the reaction Cu(iPr-amd)* → Cu* + iPr-amd* on Al-terminated θ-CuAl2(001) precovered with 5.5 C2H5 per nm² (1.83 nm² cell, iPr-amd: N,N'-diisopropylacetamidinate) was studied in rev-vdW-DF2 (remark: the surface itself rearranges; the layer rearranges into a higher form than its reference, and a lower one may exist), where its r(Cu···N) of the scissile bond in the transition structure equals 2.92 Å, its rigid-slab imaginary frequency at the first-order saddle point, given as a positive number equals 46 cm^-1 and its ZPVE correction to the forward barrier height equals -0.04 eV.